Crystal, Symmetry, Method, Mixing enthalpy with respect to P3m1 GaP and P3m1 GaN [meV atom⁻¹]
Ga3PN2, Cmc21, PET-OMat-S (machine-learned potential), 123.1